First-principles data

formula, space group, functional, density [g/cm³], cohesive energy [eV/atom]
CdCN₂ (cadmium carbodiimide), No. 187, r²SCAN+rVV10, 4.92, 4.61